{"formula": "triclinic C10H15ClN4OSZn", "sg": "P-1, #2", "xc": "HSE06", "calculated band gap [eV]": 2.73}
{"formula": "orthorhombic Li4Sr2PbGe", "sg": "Pmm2, #25", "xc": "HSE06", "calculated band gap [eV]": 0.00}
{"formula": "orthorhombic Sr2CuTaS5", "sg": "Cmc21, #36", "xc": "HSE06", "calculated band gap [eV]": 0.26}
{"formula": "monoclinic Rb3PrNd2S6", "sg": "C2/m, #12", "xc": "r2SCAN+rVV10", "remark": "4f levels left out", "calculated band gap [eV]": 2.53}
{"formula": "tetragonal Ag2CdSiO4", "sg": "I-4, #82", "xc": "GW (G0W0@HSE06)", "calculated band gap [eV]": 2.07}
{"formula": "orthorhombic Ca5Sn2As6", "sg": "Pbam, #55", "xc": "r2SCAN+rVV10", "calculated band gap [eV]": 0.54}
{"formula": "monoclinic SbSe2", "sg": "Cm, #8", "xc": "r2SCAN+rVV10", "calculated band gap [eV]": 0.60}
{"formula": "tetragonal TiSnAs", "sg": "P4/nmm, #129", "xc": "r2SCAN", "calculated band gap [eV]": 0.00}
{"formula": "tetragonal Mg5InAl", "sg": "P4/mmm, #123", "xc": "r2SCAN", "calculated band gap [eV]": 0.00}
{"formula": "K5Ce2(SO4)6·H2O", "sg": "Cc", "xc": "r2SCAN+U", "calculated band gap [eV]": 0.00}
{"formula": "orthorhombic Rb2USe3S", "sg": "Immm, #71", "xc": "HSE06", "calculated band gap [eV]": 0.98}
{"formula": "Ti8Mo2Fe", "sg": "C2/m", "xc": "r2SCAN", "calculated band gap [eV]": 0.00}
{"formula": "monoclinic Rb2Zn2SnTe4", "sg": "C2/m, #12", "xc": "HSE06", "calculated band gap [eV]": 0.99}
{"formula": "HgMnTeO6", "sg": "P312", "xc": "HSE06", "calculated band gap [eV]": 2.77}
{"formula": "AgMgCo2F8", "sg": "Amm2", "xc": "HSE06", "calculated band gap [eV]": 0.88}
{"formula": "monoclinic Na2TlNpS4", "sg": "P2/m, #10", "xc": "HSE06", "remark": "HSE06 closes the semilocal gap, though in our runs on magnetic salts it nearly always widened so narrow a gap, so its electrons may have settled in another state", "calculated band gap [eV]": 0.00}